Formula  Symmetry  System  Method  Remark  Result
BN  F-43m  Y on B's site, with the pure elements as reservoirs  HSE  not converged with the cell's size; a hybrid suits this metal reservoir poorly; not checked against measurements  defect formation energy with E_F halfway between the VBM and CBM 9.71 eV; stable charge state q at midgap E_F 0.00 e; defect formation energy ΔH_D,q (q = 0, E_F = E_V) 9.71 eV
Al(CH3)3(ads) → Al(CH3)2(ads) + CH3(ads) on θ-CuAl2(001) (Al termination, CH3 precoverage 6.8 nm⁻²)  -  1.46 nm² of surface per periodic cell  RPBE//rev-vdW-DF2  the surface itself rearranges; the layer rearranges into a higher form than its reference, and a lower one may exist; the reactant is unbound in this method, so this means little  reaction barrier measured from the adsorbed reactant 2.19 eV
the gas-phase dissociation ZrCl3(StBu) → ZrCl2(StBu) + Cl  -  -  B2GP-PLYP-D3(BJ)//ωB97X-D3(BJ)  not checked against measurements  D_0 5.10 eV
SiI3OCH(CH3)2 adsorbed on Si-terminated C54-TiSi2(111)  -  -  optB88-vdW//rev-vdW-DF2  the same calculation in rev-vdW-DF2 missed its lab check on binding energies  harmonic Gibbs free energy of adsorption at 10 Pa and 200 °C 0.47 eV; harmonic Gibbs free energy of adsorption at 10 Pa and 300 °C 0.76 eV; harmonic Gibbs free energy of adsorption at 10 Pa and 400 °C 1.04 eV